Computed values

[PBEsol] c-Si, Ag at a substitutional site, defect charge of +1 (remark: rough, as its electronic state depends on the k-points; the force constants are rough; sensitive to a small gap between the defect's levels): on-site force constant of Ag (softest direction) = 5.7 eV/Å², on-site force constant of Ag (intermediate direction) = 6.3 eV/Å², on-site force constant of Ag (stiffest direction) = 10.4 eV/Å²
[PBEsol] hexagonal GaN, Ag-for-Ga substitution, defect charge of -2: on-site force constant of Ag (softest direction) = 5.5 eV/Å², on-site force constant of Ag (intermediate direction) = 5.5 eV/Å², on-site force constant of Ag (stiffest direction) = 7.6 eV/Å²
[HSE06] 4H-SiC, Ag-for-C substitution, 4H host, defect with net charge +3 on the hexagonal carbon lattice site (remark: from a small supercell, whose images affect the defect strongly): on-site force constant of Ag (softest direction) = 11.0 eV/Å², on-site force constant of Ag (intermediate direction) = 11.0 eV/Å², on-site force constant of Ag (stiffest direction) = 14.2 eV/Å²